crystal, symmetry, theory, remark, formation energy per atom [eV/atom], observed
In2Te5, I4/m, optB88-vdW, doubtful: it includes the strain energy of another functional's geometry, -0.19, In2Te5 (phase not stated): formation enthalpy = -191.7 kJ/mol
Na2ScTe2F, Cmmm, r2SCAN, doubtful: it includes the strain energy of another functional's geometry, -1.74, -
ordered PbZr0.5Ti0.5O3, Pmm2, LDA, -, -2.65, -
MnIrPt4Al2, R-3m, PBEsol, -, -0.48, -
La3ScO6, P3m1, PBEsol, -, -3.45, -
Ga3As2Sb, Pm, r2SCAN, -, -0.35, -
MoReS2Te2, Pm, PBE+D3(BJ), -, -0.39, -
CsHf2P2, I4/mmm, PBEsol, doubtful: it includes the strain energy of another functional's geometry, -0.73, -
PbGe3, P63mc, PBEsol, -, 0.22, -
VMn2O6, Cmce, PBE+U, -, -1.77, -
PbCdSe2, R-3m, PBEsol, -, -0.50, -
ordered In0.5Ga0.5AlO3, R3, PBE, -, -2.30, -
ordered Hf0.5Zr0.5N, C2/m, PBEsol, -, -1.98, -
ordered Cd0.5Hg0.5S, R3m, rev-vdW-DF2, -, -0.29, -
NbC, F-43m, PET-OMAD-S (machine-learned potential), -, 0.04, NbC (Fm-3m): formation enthalpy = -138.9 kJ/mol (298 K)
BaAlS2F, P4/mmm, LDA, -, -2.38, -
MgVO3, Cmcm, WC, doubtful: it includes the strain energy of another functional's geometry, -2.58, -
IrAl3, P-6m2, PBE, -, -0.28, -
Ga2AlBAs4, Pm, PET-OMat-S+D3(BJ) (machine-learned potential), -, -0.13, -
MoPtS3Se, Pm, LDA, doubtful: it includes the strain energy of another functional's geometry, -0.35, -
Fe3S4, Fd-3m, PBE, doubtful: it includes the strain energy of another functional's geometry, -0.36, -
KTlSnF6, P3m1, AM05, -, -2.45, -
ordered In0.5Al0.5BN2, Pm, LDA, doubtful: it includes the strain energy of another functional's geometry, -0.83, -
ZnSnAs2, P-4m2, PBEsol, -, -0.14, ZnSnAs2 (I-42d): formation enthalpy = -58.6 kJ/mol